r2SCAN+rVV10 gives SbSe$_2$ (P6$_3$/mmc) (remark: doubtful: it includes the strain energy of another functional's geometry) a total energy with respect to the C2/m structure of 259.8 meV atom⁻¹.